Simulation summary

[r2SCAN+rVV10] unsupported (-111) nanosheet comprising 6 cationic layers of m-Hf0.5Zr0.5O2 (P21/c), Hf and Zr in alternate planes, bare, doped with 1 Ta for Hf and 1 N for O per 44 Å² cell, dopants in the middle layers (remark: not checked against measurements): solution energy, taking up monoclinic TaON and giving off monoclinic HfO2 = 0.498 eV per Ta, absolute difference in vacuum-level step between the doped and undoped films = 0.17 eV